First-principles data

Crystal & Space group & System & Method & Density of states within about 0.2 eV of the Fermi level [states/eV per atom] \\
\hline
Ti$_2$InN (titanium indium nitride) & R3m & (11$\bar{2}$0) slab, d$_{slab}$ = 7.6 Å & hybrid DFT (HSE06) & 0.466 \\